Pb$_3$SnIr$_2$ (space group Pn-3m), [001]–[110] shear strain: +4.5%
functional: r2SCAN+SOC
shear stress τ: 0.989 GPa

GaNiPt$_2$ (space group P4/mmm), [001]–[100] shear strain: +2.25%
functional: HSE12s
remark: doubtful
shear stress τ: 2.194 GPa

SnCdNa$_2$S$_4$ (space group I-4), [110]–[001] shear strain: +1.12%
functional: OFR2
shear stress τ: 0.201 GPa

SrPbF6 (space group R-3), +6.75% shear strain between [1-100] and [11-20]
functional: PBEsol
remark: doubtful: two programs disagree under PBEsol
shear stress τ: 0.677 GPa

TiSnPtS6 (space group P3m1), +3.6% shear strain between [1-100] and [11-20]
functional: rVV10
shear stress τ: 1.789 GPa

InSbF$_6$ (space group C2/m), [100]–[010] shear strain: +1.5%
functional: r2SCAN
shear stress τ: 0.012 GPa

Mo2Ru3Ni (space group P-6m2), +2.25% shear strain between [11-20] and [1-100]
functional: HISS
remark: doubtful
shear stress τ: 2.688 GPa

orthorhombic ZnSiN2 (space group Pna21), +5.4% shear strain between [001] and [100]
functional: MS1
shear stress τ: 5.439 GPa